Simulation summary

crystal & space group & system & theory & interchain binding energy (HSE06+TS) [meV/Å] \\
\hline
Sc3Zr3Si2P4S24Cl & P1 & scheme: MBD-FI, parts: chains & HSE06+TS (on r2SCAN+rVV10's structures) & 450 \\